Simulation summary

Formula & Space group & Theory & Remark & Result \\
\hline
ScGa5N6 & P-4m2 & DFT (PBEsol) & - & single-crystal elastic constant C13 143.5 GPa; single-crystal elastic constant C33 252.7 GPa; single-crystal elastic constant C44 89.20 GPa; Poisson's ratio (Voigt–Reuss–Hill average) 0.311; longitudinal sound speed in the polycrystalline material 7.122 km s⁻¹; isotropic aggregate V$_{S}$ 3.731 km s⁻¹ \\
Zn$_{7}$Sb & P$\bar{6}$m2, no. 187 & r2SCAN meta-GGA & doubtful & mean density of states in a window of roughly ±0.2 eV centred on E$_{F}$ 0.375 states/eV per atom \\
CaBiAlO$_{4}$ & C2/m, no. 12 & DFT (PBEsol) & - & electron band mass 0.56 mₑ \\
SrAlGaS2Se2 & Ama2 & rev-vdW-DF2 & doubtful: it includes the strain energy of another functional's geometry & excess enthalpy over a mechanical mixture of Cccm SrGa$_{2}$S$_{2}$Se$_{2}$ and Cccm SrAl$_{2}$S$_{2}$Se$_{2}$ 1.263 meV per atom \\
PbInFeF$_{6}$ & P3m1, no. 156 & HSE06 hybrid DFT & without LO-TO splitting & highest optical phonon frequency at Γ 530 cm-1 \\
Hf$_{3}$AgGa$_{2}$ & P4/mmm, no. 123 & r2SCAN meta-GGA & without LO-TO splitting & highest optical phonon frequency at Γ 204 cm-1 \\
Ga$_{5}$AlN$_{2}$Sb$_{4}$ & P3m1, no. 156 & HSE06 hybrid DFT & - & formation enthalpy 0.1 eV per atom \\
Y$_{2}$Pt$_{3}$Si & R$\bar{3}$m, no. 166 & DFT (PBEsol) & - & single-crystal elastic constant C33 298.1 GPa; single-crystal elastic constant C44 55.93 GPa; polarization-averaged intraband plasma energy 4.569 eV; intraband plasma frequency ω$_{p}$ (E ∥ ab) 3.480 eV; intraband plasma frequency ω$_{p}$ (E ∥ c) 6.197 eV; direction-averaged ρλ 15.72 10⁻¹⁶ Ω m² \\
RbClF$_{6}$ & R$\bar{3}$m, no. 166 & HSE06 hybrid DFT & - & calculated min. direct gap 4.545 eV \\
Cs$_{2}$KMoBr$_{3}$F$_{3}$ & Fmm2, no. 42 & r2SCAN meta-GGA & - & magnetic moment per atom 0.3 Bohr magnetons per atom \\
ordered Zn$_{0.5}$Cd$_{0.5}$Te & Pmc2$_{1}$, no. 26 & DFT-LDA & - & formation enthalpy -0.3 eV per atom \\
ordered Mg$_{0.25}$Cd$_{1.75}$C & P$\bar{4}$3m, no. 215 & HSE06 hybrid DFT & - & calculated E$_{gap}$ 0.0 eV \\